First-principles data

[r²SCAN+rVV10] a free-standing (101) film of 6 cation layers cut from polar orthorhombic (Pca21) HfO2, polar axis c, with 1 × (OH⁻ added on the positive face and H⁺ added on the negative face) per 36 Å² cell (remark: not checked against measurements): bond length averaged over cation layer 1 counting inward from the face toward which the polarization points = 2.071 Å, bond length averaged over cation layer 2 counting inward from the face toward which the polarization points = 2.158 Å, bond length averaged over cation layer 3 counting inward from the face toward which the polarization points = 2.140 Å, bond length averaged over cation layer 4 counting inward from the face toward which the polarization points = 2.133 Å, bond length averaged over cation layer 5 counting inward from the face toward which the polarization points = 2.123 Å, bond length averaged over cation layer 6 counting inward from the face toward which the polarization points = 2.066 Å